Calculated properties

Formula; Symmetry; Theory; Formation energy [eV/atom]
hexagonal NaAu2Tl; P63/mmc, no. 194; r²SCAN; -0.2